| Crystal | Space group | Theory | Lowest optical phonon at the zone centre (negative if imaginary) [cm⁻¹] |
|---|---|---|---|
| tetragonal BeCu2I4 | I-42m, no. 121 | MACE-MPA-0+D3(BJ) (machine-learned potential) | 46.77 |